DFT results

At the r2SCAN+rVV10 level, HfGeF8 (P42/m) shows a ρ of 4.26 g/cc, an E_compound − E_competing phases of 30 meV/atom and an energy of cohesion of 5.10 eV per atom.